First-principles data

## tantalum diboride (No. 191), Sn<sub>Ta</sub>
PBEsol on r2SCAN geometries results
remark: not checked against measurements
heat of solution of tin (references: bulk Sn and bulk Ta): 6.76 eV